Calculated properties

r2SCAN meta-GGA predicts that Sn2Pt15Ta2Tm (#139) (remark: 4f moments left out) has a magnetic moment per atom of 0.0 μ_B/atom.
r2SCAN meta-GGA predicts that VFePt2 (Pmmn) has a formation energy per atom of -0.6 eV per atom.
r2SCAN meta-GGA predicts that AlInAu2Th (#62) (no spin) has a calculated density of 11.87 g/cm^3, a cohesion energy of 4.40 eV per atom and a density of states at the Fermi energy of 0.214 per eV per atom.
r2SCAN+rVV10 predicts that In2CsTe4 (#12) has an average volume per atom of 39 Å³/atom.
r2SCAN meta-GGA predicts that the (102) surface of VZn4Li3S8 (#81) has a surface energy γ of 0.4 J m⁻².
r2SCAN meta-GGA gives the (10-10) surface of SnTi2N (#194) an electron work function of 3.6 eV.
rev-vdW-DF2 predicts that Bi2Pd3S6 (P-3m1) has a formation energy per atom of -0.3 eV per atom.
HSE06 hybrid DFT gives ordered Ga0.25Al0.75P (#186) a theoretical direct band gap of 2.21 eV, a theoretical energy gap including spin-orbit interaction of 2.18 eV, a calculated density of 2.78 g/cm^3 and an E_hull (compound itself excluded from the hull) of 8 meV/atom.
r2SCAN meta-GGA predicts that a H interstitial (H_i) in WTa4C5 (#87) has an interstitial hydrogen binding energy of -1.80 eV, a relaxation volume of one H interstitial of 6.7 Å3 and a ΔM_tot of the cell on adding one H atom of 0.00 μB.
r2SCAN+U predicts that the (0001) surface of MnMgO3 ilmenite (on: anion) has an energy of adsorption E_ad of H bound to an anion of -0.74 eV.
r2SCAN meta-GGA gives the (001) surface of Sr4As2O (#129) a surface energy γ of 0.5 J m⁻².
r2SCAN meta-GGA predicts that AlBa3O5 (#140) has an elongation of the equilibrium morphology of 1.15, an ECS flatness of 1, an area fraction of the dominant facet family in the Wulff shape of 53 %, an average surface energy γ_avg of the Wulff particle of 0.68 J m⁻², an energy of formation of a 5 nm nanocrystal of -2.750 eV per atom and an equilibrium crystal shape (ECS) sphericity Ψ of 0.94.